According to LAK on r2SCAN geometries, a Ga atom (bonded to 4 O; 3.96 Å from the defect) at interstitial H (charge -1; as H on metal; nearest metals In at 1.9 Å, In at 2.1 Å, Ga at 3.1 Å, Zn at 3.3 Å and Zn at 3.5 Å) in low-density amorphous InGaZnO4 (5.24 g/cm³) (remark: such values missed their lab check; a learned potential made the glass; usually not the lowest form at this charge) has a nuclear quadrupole coupling constant C_Q of ⁷¹Ga of -13.2 MHz.
At the r2SCAN+rVV10 level, the band of the torsion of OH bonded to Si (mixed with the motion of the slab's own bonds; rock of CH3 bonded to Si; the lower in wavenumber of 2 such; one mode per cell) at the reacting site after the step O-H* + SiMe2(NMe2)2 → O-SiMe(NMe2)2* + CH4 on amorphous SiO2 with 4.1 OH per nm² (1.5 nm² cell) (remark: not checked against measurements; one small patch, and a learned potential made the glass; the product may have lower forms; less sure, as it couples to atoms that were held) shows an absolute IR intensity A per cell (E-field perpendicular to the surface) of 7.5 km/mol.